Computed values

| Formula | System | Theory | Remark | Reaction threshold energy from thermochemistry at 0 K [eV] |
|---|---|---|---|---|
| gas-phase dissociative ionization e⁻ + HfF4(NCMe) → HfF3(NCMe)⁺ + F + 2 e⁻ | NCMe: acetonitrile | PBE0-D3(BJ)//ωB97X-D3(BJ) | not checked against measurements | 12.19 |